When an In atom (neighbours O at 2.07, 2.07, 2.15 and 2.19 Å; H at 2.00 Å; nearest metal Zn at 3.03 Å; 2.0 Å from the defect) at an O vacancy holding one H (charge 0; as H on metal; the missing O was bonded to 2 In and 1 Zn; nearest metals In at 2.3 Å, Zn at 2.5 Å, Zn at 2.6 Å, In at 2.7 Å and In at 2.8 Å) in a-InZnO (In:Zn = 1:5) is calculated with r2SCAN (remark: a learned potential made the glass; the structure isn't a minimum in HSE06; this form is never the stable one in HSE06), the integrated s spin density within the atom's PAW sphere is 0.001 electrons, the p contribution to the atom's net spin in its projector augmented-wave (PAW) sphere is 0.004 electrons and the d component of the site-projected spin magnetisation (PAW sphere) is 0.002 electrons. We ran r²SCAN on r²SCAN+rVV10 geometries on a C atom (bonded to O and W; C-O 1.14 Å, C-W 2.06 Å; one of 3 alike) of intact adsorbed W(CO)6 on bare Si(100) in the p(2×2) buckled-dimer reconstruction (surface coverage 0.85 nm⁻²) (remark: at best metastable, as a reacted form is lower; less sure, as electrons probably drifted into a level that the hole pulls down) and found that its Q_Bader of C (final state, incl. core-hole charge) is 0.35 e and its adsorbate Bader electron gain in the core-hole state (overstates charge transfer) is 0.25. When the reaction B2H6 → B2H6* (in which its B-H bond parts) on a-Si3N4 surface bearing 4.3 NH2 groups and 4.3 NH groups per nm² (slab cell with a surface area of 1.16 nm²) is calculated with r²SCAN+rVV10 (remark: this method missed its lab check on barriers; its edge-sharing tetrahedra may be unusually reactive; one patch of a glass that a learned potential made; the slab has a lower form), the reaction barrier from the adsorbed state is 0.10 eV and the energy of the transition state with respect to the separated reactants is -0.29 eV. When a free-standing (201) slab of antipolar orthorhombic (Pbca) HfO2 with 8 cation layers (clean slab, indexed to a 10.0 × 5.2 × 5.0 Å bulk cell) is calculated with one-shot HSE06 on r²SCAN+rVV10 orbitals and geometries (remark: this method missed its lab check; the k-mesh can miss a band edge), the E_vac − E_VBM(bulk) averaged over both surfaces is 7.28 eV. We ran r2SCAN on Sn at the symmetric [1-100] tilt grain boundary with (11-22) boundary plane in hcp Ru (1 solute atom per 0.95 nm²) (remark: this method missed its lab check) and found that its min E_seg vs. substitutional solute in bulk Ru (E_seg < 0: segregation favored) is -0.56 eV. When the reaction NH3* + O* → NH2* + OH* on Mo(110) precovered with 8.0 O per nm² (1.12 nm² cell) is calculated with rev-vdW-DF2, the N–H distance in the transition state, breaking bond is 1.41 Å, the H-O separation at the saddle point for the nascent bond is 1.21 Å, the magnitude of the TS imaginary frequency with the slab atoms held fixed is 1349 1/cm, the Q_ads^TS (Bader, net) is -1.00 e and the zero-point energy contribution to the forward activation barrier is -0.16 eV. When the reaction BH2* → BH* + H* (decomposition of an adsorbed fragment; the group's H moves to a surface Si atom that is three or more bonds from its site, and its B atom bonds to a surface Si atom that is two bonds from its site) at the two atoms of one dimer (Si-BH2 and Si-H) on otherwise clean silicon (001) surface with 2×1 periodicity and a single carbon atom immediately below the reaction site (lateral cell area of 2.36 nm²) is calculated with transition-state theory on r²SCAN+rVV10 (remark: this method missed its lab check on barriers; the surface rearranged as it relaxed), the log10(k/s⁻¹) at 400 °C is 6.6, the log10(k/s⁻¹) at 600 °C is 8.0, the log10(k/s⁻¹) at 800 °C is 8.9 and the log10(k/s⁻¹) at 1000 °C is 9.5. When the ALD surface step NiCl2* + Si* → NiCl* + SiCl* on the Ni-terminated δ-Ni2Si(100) slab (b < a < c convention) is calculated with harmonic transition-state theory on RPBE//rev-vdW-DF2 (remark: the surface itself rearranges; the saddle is only one stage's, and another may be higher; DFT didn't follow the whole path), the lg(kf/s⁻¹) at 200 °C, site-normalised, unit coverages is 9.3, the lg(kf/s⁻¹) at 300 °C, site-normalised, unit coverages is 9.9 and the lg(kf/s⁻¹) at 400 °C, site-normalised, unit coverages is 10.3. When substitutional Co on the Si site at the Si-terminated CoSi2(111)/Ru(0001) coincidence interface (one antisite atom per 0.86 nm², matched at 7:13 surface cells, rotated by 5.2°, Ru strained by 2% and 2%) is calculated with r2SCAN (remark: not checked against measurements; an idealized interface, with no sites tried inside the Ru; the conductor would break within itself first), the antisite segregation energy to the free CoSi2 fracture surface relative to a substitutional site in bulk CoSi2 (negative if bound) is -0.94 eV. When F on O's site next to F on O's site in cubic Y2O3 (Ia-3) (in its lowest form at each charge) is calculated with HSE06 (remark: the supercell may bias an open shell's anisotropy; not checked against measurements), the minimum principal component of the elastic dipole tensor, charge state -1, Fermi level at the valence band maximum (positive for expansion) is 8.0 eV, the intermediate principal value of the elastic dipole tensor (positive = expansive) for charge state -1, Fermi level at the VBM is 9.9 eV and the largest elastic dipole eigenvalue at charge -1, Fermi energy at the valence-band maximum (positive if the lattice expands) is 11.3 eV. When the etch step (*O)3HfF + HCl(g) → (*O)2HfClF···*OH (HCl adding across the Hf-O back bond; Hf in place of the reacting Si atom) on (101) surface of α-cristobalite SiO2 with a single-silanol density of 4.9 nm⁻² (1.63 nm² slab model) is calculated with r²SCAN+rVV10 (remark: a lower adsorbed state, with the proton already passed, may exist), the change in zero-point energy from the adsorbed reactant to the transition state is -0.04 eV and the ΔZPE for reactant adsorption is 0.06 eV. When the reaction Ni(Me-amd)2* → Ni(Me-amd)* + Me-amd* on Al/Ni-terminated NiAl(110) precovered with 4.9 CN per nm² (1.64 nm² cell, Me-amd: N,N'-dimethylacetamidinate) is calculated with RPBE//rev-vdW-DF2 (remark: the saddle has no imaginary mode on a rigid slab; the barrier may be too low, as DFT didn't follow the whole path; it binds differently on the clean surface; the clean surface's cell may differ in width), the coverage-induced shift of the transition-state energy from its clean-surface value, both relative to the gas phase is 0.47 eV. When gaseous Mo(SiMe3)F5 (name: pentafluoro(trimethylsilyl)molybdenum) is calculated with ωB97M-V without VV10//ωB97X-D3(BJ) (remark: not checked against measurements), the mean static electronic polarisability is 16.5 Å3. We ran PBE0-D3(BJ) on the gas-phase reaction MoI4 + NH3 → MoI3(NH2) + HI (remark: not checked against measurements) and found that its reaction enthalpy change, ΔH_rxn (298 K) is 63.9 kJ mol⁻¹ and its reaction entropy ΔSr (298 K, 1 bar) is 27 J/(mol K). We ran r2SCAN on an O atom (neighbours Zn at 1.96 Å (which has 4 O), Zn at 2.02 Å (4 O), In at 2.26 Å (5 O), In at 2.27 Å (6 O); 2.52 Å from the defect) at an O vacancy (charge +2; the missing O was bonded to 2 In and 1 Zn; nearest metals In at 2.1 Å, Zn at 2.2 Å, In at 2.3 Å, Zn at 2.9 Å and In at 2.9 Å) in amorphous In-Zn oxide (In:Zn = 1:1) (remark: not checked against measurements; a learned potential made the glass; without the cell's charged background, about 0.2 eV higher per unit of positive charge; with the core hole its sign may differ) and found that its initial-state chemical shift of the O 1s binding energy from its mean in the defect-free film is 0.46 eV and its initial-state contribution to the O 1s binding energy shift, referenced to the same atom with no defect present is 0.69 eV. When pseudomorphic Ta on W(110) (1 monolayer) is calculated with r²SCAN+rVV10, the electron work function is 4.99 eV, the nearest-neighbor distance from the first layer to substrate W is 2.76 Å, the net Bader charge per atom of the first layer is 0.15 e, the unsigned Hirshfeld spin moment per atom in the outermost layer is 0.00 Bohr magnetons and the d-band center of the top layer relative to the Fermi level is 1.09 eV. When the gas-phase ligand-exchange reaction SiH3N(CH3)2 + AlCl3 → SiH2ClN(CH3)2 + AlHCl2 is calculated with r²SCAN-D4//ωB97X-D3(BJ) (remark: not checked against measurements), the enthalpy change from reactants to products at 298 K is 33.8 kJ mol⁻¹. When a Zn atom (bonded to 4 O at 1.84 to 2.03 Å) in amorphous InGaZnO4 of low density (5.53 g/cm³) (defect-free, quenched sample 7) is calculated with r²SCAN with semicore states (remark: such values missed their lab check; a learned potential made the glass), the C_Q(⁶⁷Zn) is -30.5 MHz. When Mn migration by the vacancy mechanism in Rh (Fm-3m) (path: the lowest for long-range travel, on Rh's site, paired with a vacancy of Rh) is calculated with r2SCAN (remark: a rival form or path lies close; the same calculation in PBEsol missed its lab check), the minimum eigenvalue of ΔPij = Pij(saddle) − ⟨Pij(ground state)⟩, averaged over orientations, P being the elastic dipole tensor (positive for expansion) is -0.9 eV, the middle eigenvalue of ΔP = P_saddle − ⟨P_ground state⟩, with ⟨ ⟩ the average over orientations (positive for lattice expansion) is 0.8 eV and the maximum eigenvalue of the elastic dipole difference P_saddle − ⟨Pgs⟩, with ⟨ ⟩ the average over orientations (positive = expansive) is 11.1 eV. We ran PBEsol + Boltzmann transport on Au3Cd (Pm-3m) (remark: the same calculation in r2SCAN missed its lab check) and found that its EMFP at 295 K (ρλ product / phonon-limited resistivity) is 15.7 nm and its current-weighted electron mean free path at 295 K is 16.4 nm. We ran r²SCAN ΔSCF on r²SCAN+rVV10 geometries on a surface Co atom (bonded to 7 Si, and to C of the adsorbate; 0.2 Å below the adsorbate-free surface's top heavy atom) beside intact adsorbed Mo(CO)6 on clean CoSi2(111) surface with Si–Co–Si trilayer termination (surface coverage 0.91 nm⁻²) (remark: its lab check passed, but had no case like this; its calibration, in a metal, may not carry over; at best metastable, as a reacted form is lower) and found that its Co 2p3/2 core-level binding energy (CLBE, Fermi-level reference, aligned to one measured peak) is 778.98 eV. We ran transition-state theory on CCSD(T)//PBE0-D3(BJ) on the gas-phase reaction ZrEt4 + H2O → ZrEt3(OH) + C2H6 (remark: not checked against measurements; the reactants first form a complex; the barrier from the reactants' complex may be much higher) and found that its log10 of the reaction frequency per molecule (s⁻¹) in 100 Pa of co-reactant at 200 °C is 3.3, its log10 of the reaction frequency per molecule (s⁻¹) in 100 Pa of co-reactant at 300 °C is 3.0 and its log10 of the reaction frequency per molecule (s⁻¹) in 100 Pa of co-reactant at 400 °C is 2.8. When t-phase (P42/nmc) Hf0.5Zr0.5O2 with Sn dopants on 6.25% of cation sites and non-charge-compensating vacancies on 1.56% of O sites (unstressed, disorder represented by a single Hf15Zr15Sn2O63 quasirandom cell) is calculated with HSE06 (remark: the same calculation in r2SCAN+rVV10 missed its lab check; the tetragonal cell is distorted, and is tetragonal only on average), the εr^S (static, mean) is 51.9, the lowest principal low-frequency permittivity at constant strain, electronic plus ionic is 18.9, the second-largest principal static permittivity at constant strain is 50.3 and the largest principal static εr at constant strain is 86.3. We ran CCSD(T)//ωB97X-D3(BJ) on the gas-phase ion-pair formation e⁻ + MoMe3 → MoMe2⁺ + CH3⁻ + e⁻ (remark: not checked against measurements) and found that its thermochemical threshold at 0 K is 9.92 eV.